Computed values

PbZrO3 (100)/AgI (110) interface by r2SCAN+rVV10 with HSE06 band edges => valence band lineup (PbZrO3 measured from AgI) -0.305 eV, conduction band lineup (PbZrO3 measured from AgI) 0.952 eV
rhombohedral Al2O3 (01-12)/ferroelectric orthorhombic ZrO2 (110) interface by r2SCAN+rVV10 with HSE06 band edges => valence band lineup (Al2O3 measured from ZrO2) -0.492 eV, conduction band lineup (Al2O3 measured from ZrO2) 2.20 eV
CaMnO3 (010)/Cu2ZnSnS4 (100) interface by r2SCAN+rVV10 with HSE06 band edges => valence band lineup (CaMnO3 measured from Cu2ZnSnS4) -1.51 eV, conduction band lineup (CaMnO3 measured from Cu2ZnSnS4) -0.927 eV
P2/c GdTaO4(001) on P2/c Lu2WO6(100) by r2SCAN+rVV10 with HSE06 band edges (remark: 4f levels left out) => valence band lineup (GdTaO4 measured from Lu2WO6) -0.240 eV, conduction band lineup (GdTaO4 measured from Lu2WO6) 0.620 eV
R-3m BaGeF6(10-10) on P21/c TaON(100) by r2SCAN+rVV10 with HSE06 band edges => valence band lineup (BaGeF6 measured from TaON) -3.71 eV, conduction band lineup (BaGeF6 measured from TaON) 1.76 eV
MgMoN2 (0001)/BiNbO4 (010) interface by r2SCAN+rVV10 with HSE06 band edges => valence band lineup (MgMoN2 measured from BiNbO4) 3.81 eV, conduction band lineup (MgMoN2 measured from BiNbO4) 0.952 eV
Pnnm RuAs2(010) on I-42d CuGaS2(101) by r2SCAN+rVV10 with HSE06 band edges => valence band lineup (RuAs2 measured from CuGaS2) 0.0193 eV, conduction band lineup (RuAs2 measured from CuGaS2) -1.17 eV
Fm-3m Cs2PbCl6(111) on Cmc21 Ag2GeS3(100) by r2SCAN+rVV10 with HSE06 band edges => valence band lineup (Cs2PbCl6 measured from Ag2GeS3) -1.82 eV, conduction band lineup (Cs2PbCl6 measured from Ag2GeS3) -1.02 eV
Ag2BaSnSe4 (001)/AlN (11-20) interface by r2SCAN+rVV10 with HSE06 band edges => valence band lineup (Ag2BaSnSe4 measured from AlN) 2.80 eV, conduction band lineup (Ag2BaSnSe4 measured from AlN) -1.97 eV
cubic CdSe (110)/ilmenite-type CaSnO3 (01-12) interface by r2SCAN+rVV10 with HSE06 band edges => valence band lineup (CdSe measured from CaSnO3) 1.98 eV, conduction band lineup (CdSe measured from CaSnO3) -1.44 eV
Tm2O2S (0001)/Si (111) interface by r2SCAN+rVV10 with HSE06 band edges (remark: 4f levels left out) => valence band lineup (Tm2O2S measured from Si) -2.78 eV, conduction band lineup (Tm2O2S measured from Si) 0.231 eV
SiSe2 (110)/GeSe (100) interface by r2SCAN+rVV10 with HSE06 band edges => valence band lineup (SiSe2 measured from GeSe) -1.41 eV, conduction band lineup (SiSe2 measured from GeSe) -0.0834 eV
Ge2ON2 (110)/IrF3 (01-12) interface by r2SCAN+rVV10 with HSE06 band edges => valence band lineup (Ge2ON2 measured from IrF3) -1.93 eV, conduction band lineup (Ge2ON2 measured from IrF3) -0.700 eV
Bi2O2S (021)/Ba2PCl (01-12) interface, coincidence cell 2 by r2SCAN+rVV10 with HSE06 band edges => valence band lineup (Bi2O2S measured from Ba2PCl) -1.45 eV, conduction band lineup (Bi2O2S measured from Ba2PCl) -1.93 eV
MgAl2C2 (0001)/Ca2Ge (100) interface by r2SCAN+rVV10 with HSE06 band edges => valence band lineup (MgAl2C2 measured from Ca2Ge) -0.628 eV, conduction band lineup (MgAl2C2 measured from Ca2Ge) 1.20 eV
P21/c HfO2(10-1) on P-3m1 CaZn2As2(10-11) by r2SCAN+rVV10 with HSE06 band edges => valence band lineup (HfO2 measured from CaZn2As2) -4.05 eV, conduction band lineup (HfO2 measured from CaZn2As2) 0.405 eV